| Compound | Space group | Functional | Result |
|---|---|---|---|
| In-Zn compound In₃Zn | Pm3̄m, #221 | PBEsol | Drude plasma energy ħω_p averaged over directions 10.57 eV; orientation-averaged ρλ product 7.099 10⁻¹⁶ Ω m² |
| KLi2F3 | Immm | PBEsol | GH 27.89 GPa; modulus of elasticity (Hill average) 71.10 GPa; ν (Hill average) 0.275; polycrystalline P-wave velocity 5.811 km/s; polycrystalline shear wave velocity 3.238 km/s |